First-principles data

1. VRu₂TiN₄ (space group P3m1): r2SCAN (remark: doubtful) ΔE_f -0.47 eV/atom
2. PbTiGe₂O₇ (space group C2): r2SCAN ΔE_f -2.14 eV/atom
3. LiNbPtZn (space group F4̄3m): r2SCAN ΔE_f -0.52 eV/atom
4. HfTa₂AlC₃ (space group R3m): PET-OMat-S (machine-learned potential) ΔE_f -0.52 eV/atom
5. Sr₂Au₂Bi (space group Cmmm): r²SCAN+SOC ΔE_f -0.88 eV/atom
6. BaPd₂Zn (space group Pmmn): r²SCAN+SOC (remark: doubtful: it includes the strain energy of another functional's geometry) ΔE_f -0.59 eV/atom
7. Sr₃Pt (space group P6₃22): r2SCAN ΔE_f -0.58 eV/atom
8. La₄SbP₂Te (space group P2/m): HSE06 ΔE_f -1.78 eV/atom
9. YCo₂As₂ (space group I4/mmm): SevenNet-l3i5 (machine-learned potential) ΔE_f -0.75 eV/atom
10. NbP (space group Pnma): MS0 (remark: doubtful: it includes the strain energy of another functional's geometry) ΔE_f -0.68 eV/atom
11. Sc6O6SeS2 (space group P-31m): PBEsol ΔE_f -3.10 eV/atom
12. MnRh₂Ga₄ (space group P4/mmm): optB88-vdW (remark: doubtful: it includes the strain energy of another functional's geometry) ΔE_f -0.36 eV/atom
13. InSb₄Se₇ (space group P3̄m1): MS2 (remark: doubtful: it includes the strain energy of another functional's geometry) ΔE_f -0.25 eV/atom
14. Sc₅Pt₄Li (space group P4/mmm): PBEsol ΔE_f -0.95 eV/atom
15. ZrTiFe2Ir2Ga2 (space group I222): r2SCAN ΔE_f -0.47 eV/atom
16. Sr₂PbH₈ (space group C2/m): optB88-vdW (remark: doubtful: it includes the strain energy of another functional's geometry) ΔE_f -0.13 eV/atom
17. Mo₂NiAs (space group P2₁/m): vdW-DF-cx (remark: doubtful: it includes the strain energy of another functional's geometry) ΔE_f -0.05 eV/atom
18. Hg3ZnSTe3 (space group R3m): LDA ΔE_f -0.24 eV/atom
19. Pb₄ZnS₄Te (space group I4/m): HSE06 (remark: doubtful: it includes the strain energy of another functional's geometry) ΔE_f -0.47 eV/atom
20. Ni₄In₃Sn₂Sb (space group P3m1): PET-OMat-S (machine-learned potential) ΔE_f -0.14 eV/atom
21. HgGa2S2Se2 (space group P1): r2SCAN ΔE_f -0.64 eV/atom
22. NbTi₄N₅ (space group I4/mmm): r2SCAN ΔE_f -1.78 eV/atom
23. Nb3Ru6AlNi2 (space group Immm): MACE-MPA-0 (machine-learned potential) ΔE_f -0.22 eV/atom
24. Ag₂CuPO₄ (space group P1): BLYP (remark: doubtful: it includes the strain energy of another functional's geometry) ΔE_f -1.11 eV/atom
25. Li2CaPbCl6 (space group R3): r2SCAN ΔE_f -2.04 eV/atom
26. RuNiAl₂ (space group P4/mmm): optB86b-vdW ΔE_f -0.68 eV/atom
27. RbCuAlF₆ (space group P312): rev-vdW-DF2 (remark: doubtful: it includes the strain energy of another functional's geometry) ΔE_f -2.83 eV/atom
28. SrPbHfNbO₆ (space group P4/nmm): r2SCAN ΔE_f -2.94 eV/atom
29. Cu7S5SeTe (space group R3m): PBEsol ΔE_f -0.15 eV/atom
30. Au2Mg3 (space group R-3m): r2SCAN ΔE_f -0.29 eV/atom
31. MgPd₄Pt₄ (space group I4/mmm): SCAN (remark: doubtful: it includes the strain energy of another functional's geometry) ΔE_f -0.30 eV/atom
32. Ba2CoPtN (space group P4/mmm): WC (remark: not the ground state; doubtful: it includes the strain energy of another functional's geometry) ΔE_f -0.48 eV/atom